Within PET-OMat-S (machine-learned potential), WTiCN (space group P2/m) is found to have a lowest Γ-point phonon frequency excluding acoustic modes (imaginary reported as negative) of 125.4 cm-1.
Within GGA-PBE, calcite CaCO3 (space group R-3c) is found to have a lowest Γ-point phonon frequency excluding acoustic modes (imaginary reported as negative) of 110.6 cm-1, an ε_∞ (isotropic average) of 2.719, a polarization-averaged long-wavelength refractive index of 1.649 and a n_e − n_o of -0.188. Measurements on it find an electronic permittivity of 2.182 (calcite, along c, extrapolated from visible refractive index, refractive index dispersion), a refractive index of 1.6 (powder, chalk) and a size of the birefringence of 0.172 (calcite, at 589 nm).
Within GGA-PBE, WZ GaAs (-1.2% equibiaxial strain in (0001)) is found to have a lowest Γ-point phonon frequency excluding acoustic modes (imaginary reported as negative) of 55.65 cm-1.
Within r2SCAN+D3(BJ), BaNaAgSnSe4 (space group C2) (at 2 GPa) is found to have a lowest Γ-point phonon frequency excluding acoustic modes (imaginary reported as negative) of 29.37 cm-1, an ε_∞ (isotropic average) of 6.205 and a polarization-averaged long-wavelength refractive index of 2.491.
Within PET-OMAD-S (machine-learned potential), CdGa₂SnSb₄ (space group Cm, no. 8) is found to have a lowest Γ-point phonon frequency excluding acoustic modes (imaginary reported as negative) of 30.59 cm-1.
Within PET-OMat-S (machine-learned potential), LiCa₄GaAs₄ (space group Cm, no. 8) (+2.4% uniaxial deformation along [001], cell otherwise fixed) is found to have a lowest Γ-point phonon frequency excluding acoustic modes (imaginary reported as negative) of 76.44 cm-1.
Within r²SCAN, ScPtSb (space group F4̄3m, no. 216) (constrained to the ScNiSb lattice) is found to have a lowest Γ-point phonon frequency excluding acoustic modes (imaginary reported as negative) of 200.2 cm-1.
Within PET-OMAD-S (machine-learned potential), CaGa₂As₂ (space group R3̄m, no. 166) (under uniaxial strain of +2% in the [112̄0] direction) is found to have a lowest Γ-point phonon frequency excluding acoustic modes (imaginary reported as negative) of 69.44 cm-1.
Within SevenNet-0 (machine-learned potential), CaYPS (space group P4/mmm) is found to have a lowest Γ-point phonon frequency excluding acoustic modes (imaginary reported as negative) of 111.9 cm-1.
WRuSi (space group P6̄2m, no. 189) was studied in PET-OMat-S (machine-learned potential), where its lowest Γ-point phonon frequency excluding acoustic modes (imaginary reported as negative) equals 88.66 cm-1.
SrTiO₃ (space group P4mm, no. 99) was studied in CHGNet 0.3.0 (machine-learned potential), where its lowest Γ-point phonon frequency excluding acoustic modes (imaginary reported as negative) equals 90.68 cm-1.
Within GGA-PBEsol, Cu2O (space group Pn-3m) is found to have a lowest Γ-point phonon frequency excluding acoustic modes (imaginary reported as negative) of 64.58 cm-1.
Sr₂ZrTiO₆ (space group I4/m, no. 87) was studied in GGA-PBEsol, where its lowest Γ-point phonon frequency excluding acoustic modes (imaginary reported as negative) equals -31.77 cm-1, its ε_∞ (isotropic average) equals 5.385, its polarization-averaged long-wavelength refractive index equals 2.321 and its n_e − n_o equals 0.019.
Within GGA-PBEsol, SnGe₂S₃ (space group I4/mmm, no. 139) is found to have a lowest Γ-point phonon frequency excluding acoustic modes (imaginary reported as negative) of -96.32 cm-1.
zinc blende GaN (+1.6% equibiaxial strain in (001)) was studied in GGA-PBEsol, where its lowest Γ-point phonon frequency excluding acoustic modes (imaginary reported as negative) equals 516.2 cm-1 and its ε_∞ (isotropic average) equals 6.050. In the lab, unstrained GaN (zincblende, F-43m) shows an electronic permittivity of 5.3 (300 K).
ω-Ti (under 8 GPa pressure) was studied in GGA-PBEsol, where its lowest Γ-point phonon frequency excluding acoustic modes (imaginary reported as negative) equals 142.0 cm-1.